DFT results

CrLa6Ge2S14(010) slab [P1], terminated by S over S and La, from the bulk band edges
functional: r²SCAN
valence band maximum below the vacuum level: 4.55 eV

(Sc0.35In0.65)2Ge2O7 [C2/m], substitutionally disordered alloy
functional: r²SCAN
remark: The cell didn't keep the structure that is given, since the atoms of one kind of site moved 0.09 Å together, so its values are those of a distorted form
mixing enthalpy: 0.4 meV atom⁻¹
alloy interaction parameter: 0.011 eV per shared site
ρ_calc: 5.17 g/cm^3
relative volume of mixing ΔV_mix/V_Vegard: -0.1 %